Calculated properties

Within rev-vdW-DF2, the Ga_Ru defect 2.3 Å below the Ru(10$\bar{1}$1) surface is found to have a vertical position of Ga above the clean surface's outermost atoms of -2.32 Å, a deviation of the gallium atom from the regular lattice position of 0.05 Å, a distance between Ga and the closest Ru atom of 2.63 Å, a Bader net atomic charge Q(Ga) of 0.49 e and a maximum host-atom displacement Δr$_{max}$ of 0.06 Å.